{"compound": "IGZO", "space_group": "P2/m, #10", "system": "substitutional Os impurity at the Ga site, Ga and Zn ordered in rows, charge 0, spin 3/2, about Cs symmetry, nucleus: Ga with 5 O at 1.92 to 2.00 Å, 3.19 Å from the atom with the most spin", "method": "DD-PBE0 on HSE06 geometries", "remark": "the isotropic part lacks core polarization", "isotropic ⁶⁹Ga hyperfine coupling a [MHz]": -17.5, "axial ⁶⁹Ga hyperfine coupling b (A∥ = a + 2b) [MHz]": 0.33}
{"compound": "zirconium silicate", "space_group": "I4_1/amd, #141", "system": "pair made of a substitutional Y impurity at the Zr site and a substitutional Y impurity at the Zr site, in its lowest form at each charge", "method": "HSE06", "remark": "the spin is unsure; not checked against measurements", "transition level above valence band (0/-1) [eV]": 0.51, "pressure coefficient of the transition level's height above the valence band (0/-1) [meV/GPa]": -2, "pressure coefficient of the transition level's depth below the conduction band (0/-1) [meV/GPa]": 30}
{"compound": "pristine W(110)", "system": "band of the twist of CH2 bonded to C and S (mixed with the rock of CH3 bonded to C; one mode per cell) at the reacting site after the step EtSH → SEt* + H* (EtSH dissociates at a bond to H), 1.1 nm² cell", "method": "r2SCAN+rVV10", "remark": "the product may have lower forms", "share of the named motion in the band [%]": 51}
{"compound": "α-cristobalite SiO2(101) surface with 4.9 single silanol groups per nm²", "system": "band of the O-H stretch of weakly hydrogen-bonded OH bonded to Si (2 modes per cell) at the reacting site after the step O-H* + SiMe3(NMe2) → O-SiMe3* + HNMe2, 1.6 nm² cell", "method": "rev-vdW-DF2", "remark": "such values missed their lab check in r2SCAN+rVV10; the product may have lower forms", "harmonic wavenumber (intensity-weighted mean) [cm-1]": 3640}